Calculated properties

[r2SCAN] Ca7F48LiTe8 (I4mm) (remark: the magnetic order is undecided): maximum on-site magnetic moment = 0.16 μB, net magnetization = 0.01 T, energy gain of the FM state over the most stable alternative spin configuration = 0.0 meV per magnetic atom
[HSE06] O6Sr5 (C2/m): calculated energy band gap = 4.81 eV
[PBEsol] CaCuSb (P4/nmm): shear modulus = 31 GPa, Young modulus = 79 GPa
[HSE06] B2GaO6Sc (R-3): calculated direct gap E_g^dir = 6.67 eV